Computed values

At the HSE03+SOC level, PdPtAuZn [I4/mmm] (remark: doubtful: it includes the strain energy of another functional's geometry) shows a ΔH_mix relative to Pd2AuZn (P4/mmm) and Pt2AuZn (P4/mmm) of -1.175 meV/atom.